First-principles data

Compound	Symmetry	Case	Theory	Remark	Result	measured
monoclinic VCu<sub>2</sub>TeS<sub>3</sub>	No. 8	(001)-plane biaxial strain: +1.5%	HSE06+D3(BJ)	-	atomic volume 20.6 Å³/atom	-
cubic VHfF<sub>6</sub>	No. 225	constrained to the HfNbF<sub>6</sub> lattice	LAK	-	largest single-site spin moment (m<sub>max</sub>) 2.699 μ_B	-
BaRhAl4Si2	P4/mmm	-	LDA	-	mean density of states in a window of roughly ±0.2 eV centred on E<sub>F</sub> 0.248 states/eV per atom	-
monoclinic Tl<sub>2</sub>Li<sub>2</sub>SSe<sub>3</sub>	No. 5	-	GGA-PBEsol	doubtful	static dielectric constant 12.9	-
NiAs-type ScTe	-	[11-20] axis strained uniaxially by +1.5%	PET-MAD-S 1.6 (machine-learned potential)	without LO-TO splitting	highest-frequency Γ mode without LO–TO splitting 213 1/cm	-
KLiCu2Br4	I222	+1% uniaxial strain along [010], other dimensions held	r²SCAN	-	strain energy per atom 0.157 meV atom⁻¹; σ (uniaxial, tension positive) 0.178 GPa	-
monoclinic BiBr<sub>3</sub>	No. 12	(001)-plane biaxial strain: +0.5%	r²SCAN+rVV10	without LO-TO splitting	highest-frequency Γ mode without LO–TO splitting 166 1/cm	-
orthorhombic AlIrS	No. 31	constrained to the IrGaS lattice	DD-PBE0	-	calculated lowest direct bandgap 1.233 eV	-
tetragonal Bi<sub>2</sub>GaAu<sub>3</sub>	No. 139	constrained to the Au<sub>3</sub>SnBi<sub>2</sub> lattice	SevenNet-0 (machine-learned potential)	-	softest optical mode frequency at q = 0 (negative if unstable) -30.91 1/cm	-
monoclinic Bi<sub>2</sub>InSc<sub>6</sub>S<sub>3</sub>	No. 12	-	vdW-DF3-opt2	-	atomic volume 21.1 Å³/atom	-
rhombohedral Tl<sub>2</sub>LaRbI<sub>6</sub>	No. 146	-	WC	-	softest optical mode frequency at q = 0 (negative if unstable) 24.11 1/cm	-
orthorhombic PtRhHf	No. 44	-	r²SCAN	-	atomic volume 16.5 Å³/atom	-
2H-Si	-	[0001] axis strained uniaxially by -1%	HSE12	-	softest optical mode frequency at q = 0 (negative if unstable) 107.7 1/cm	-
orthorhombic La<sub>4</sub>Se<sub>3</sub>O<sub>4</sub>	No. 38	-	GGA-PBEsol	doubtful: the k-mesh, or the interpolation on it, may be too coarse	ε<sub>∞</sub> (isotropic average) 10.40	-
orthorhombic Al<sub>5</sub>Ag	No. 47	-	r²SCAN	-	atomic volume 16.2 Å³/atom	-
tetragonal Bi<sub>2</sub>Al<sub>3</sub>AgTe<sub>2</sub>	No. 115	-	MGGAC	-	hole effective mass m<sub>h</sub>* harmonically averaged over directions 0.255 m0	-
K2MoBr6	R-3	-	r²SCAN	-	calculated energy band gap 0.00 eV	-
trigonal Ga<sub>2</sub>PBi	No. 156	-	r²SCAN	-	calculated energy band gap 0.00 eV	-
rhombohedral ZnNaCl<sub>3</sub>	No. 148	-	HISS	-	electron effective mass 0.40 m0	-
monoclinic La<sub>2</sub>Se<sub>3</sub>	No. 11	-	vdW-DF3-opt1	-	calculated lowest direct bandgap 1.452 eV	La2Se3 (I-43d): band gap = 2.3 eV
tetragonal AuTaHf	No. 129	-	vdW-DF3-opt1	-	calculated energy band gap 0.00 eV	-
tetragonal Zn<sub>2</sub>Cu<sub>6</sub>N	No. 123	-	r²SCAN	-	atomic volume 11.9 Å³/atom	-
trigonal TlSrRbCl6	P312	at the lattice parameters of CsSrTlCl6	LDA	-	calculated energy band gap 2.43 eV	-
MnP-type PtGe	No. 62	(001)-plane biaxial strain: +3%	HSE	-	mean density of states in a window of roughly ±0.2 eV centred on E<sub>F</sub> 0.205 states/eV per atom; strain energy per atom 21.35 meV atom⁻¹; average in-plane stress (tensile positive) 6.534 GPa	-